Simulation summary

r2SCAN predicts that AlVO4 (aluminum vanadate) (space group Cmcm, no. 63) (remark: doubtful) has a m_e* of 2.40 mₑ.